Simulation summary

## Li2PbSnCl6 in R3
r2SCAN+rVV10 results
density-of-states mass of conduction electrons: 3.3 mₑ
conduction-band effective DOS at 300 K: 1.5e+20 cm^-3
energy offset of the second conduction band from the first: 0.15 eV
hole effective mass mh*: 4.4 mₑ
hole DOS effective mass: 8.1 mₑ
VB effective density of states at 300 K: 5.8e+20 cm^-3

## Ca2Cu2ZrS5 in C2/m
r²SCAN results
density-of-states mass of conduction electrons: 0.68 mₑ
conduction-band effective DOS at 300 K: 1.4e+19 cm^-3
energy offset of the second conduction band from the first: 1.50 eV
hole effective mass mh*: 0.91 mₑ
hole DOS effective mass: 1.1 mₑ
VB effective density of states at 300 K: 2.9e+19 cm^-3

## LiSc5S8 in F-43m
r²SCAN results
density-of-states mass of conduction electrons: 1.1 mₑ
conduction-band effective DOS at 300 K: 3e+19 cm^-3
energy offset of the second conduction band from the first: 0.00 eV
hole effective mass mh*: 1.7 mₑ
hole DOS effective mass: 3.6 mₑ
VB effective density of states at 300 K: 1.7e+20 cm^-3

## sodium sulfite (Na2SO3) in P-3
r²SCAN results
density-of-states mass of conduction electrons: 2.3 mₑ
conduction-band effective DOS at 300 K: 8.6e+19 cm^-3
energy offset of the second conduction band from the first: 0.67 eV
hole effective mass mh*: 5.3 mₑ
hole DOS effective mass: 5.2 mₑ
VB effective density of states at 300 K: 3e+20 cm^-3

## SrCu2SiS4 in I-42m
r²SCAN results
density-of-states mass of conduction electrons: 0.57 mₑ
conduction-band effective DOS at 300 K: 1.1e+19 cm^-3
energy offset of the second conduction band from the first: 1.04 eV
hole effective mass mh*: 0.82 mₑ
hole DOS effective mass: 1.0 mₑ
VB effective density of states at 300 K: 2.5e+19 cm^-3

## TlSrGaF6 in P312
r²SCAN results
density-of-states mass of conduction electrons: 1.1 mₑ
conduction-band effective DOS at 300 K: 3.1e+19 cm^-3
energy offset of the second conduction band from the first: 1.19 eV
hole effective mass mh*: 1.6 mₑ
hole DOS effective mass: 2.4 mₑ
VB effective density of states at 300 K: 9.4e+19 cm^-3

## Na5B2P3O13 in P21
r²SCAN results
density-of-states mass of conduction electrons: 0.54 mₑ
conduction-band effective DOS at 300 K: 1e+19 cm^-3
energy offset of the second conduction band from the first: 1.08 eV
hole effective mass mh*: 25 mₑ
hole DOS effective mass: 13 mₑ
VB effective density of states at 300 K: 1.2e+21 cm^-3

## RbFeScF6 in C2
r2SCAN+U results
density-of-states mass of conduction electrons: 14 mₑ
conduction-band effective DOS at 300 K: 1.3e+21 cm^-3
separation between the lowest conduction band and the next one of the same spin: 0.12 eV
separation between the spin-up and spin-down conduction band minima: 0.06 eV
hole DOS effective mass: 34 mₑ
VB effective density of states at 300 K: 4.9e+21 cm^-3